## clean Ge(100)-p(2×2) with buckled dimers, surface Ge atom (bonded to 3 Ge, and to Zr of the adsorbate; 0.4 Å below the adsorbate-free surface's top heavy atom) beside the adsorbed product of the step ZrCp(NMe2)3 → Zr(C5H5)(NMe2)2* + NMe2*, adsorbed at a surface density of 0.78 × 10¹⁴ per cm²
HSE06 ΔSCF on r2SCAN+rVV10 geometries results
remark: its lab check passed, but had no case like this; a 3p hole stands in for the 3d one; the product may have lower forms
BE(Ge 3d5/2) relative to E<sub>vac</sub> of the surface prior to adsorption (single-line experimental calibration): 33.58 eV
XPS chemical shift of Ge 3d5/2 from the substrate component: -0.24 eV